First-principles data

According to r²SCAN+rVV10 shifted to the HSE06 gap, C14H18N4O12Zn (P-1) has a direct-transition absorption onset at α = 1 × 10⁴ cm⁻¹ of 4.44 eV, a computed blueshift of the absorption onset from the bandgap of 0.61 eV, a direct-transition absorption onset at α = 10 × 10⁴ cm⁻¹ of 5.21 eV, a direct optical absorption coefficient α at λ = 589 nm of 0.00 per μm and a photovoltaic efficiency limit of a 0.5 μm film from direct optical transitions of 0.0 %.
At the r2SCAN level, LaCuZn (Pnma) shows a small-sphere absorption in water over the 400–700 nm range of 23 μm²/μm³ and a small-sphere absorption in water over the 700–1350 nm range of 4.6 μm²/μm³.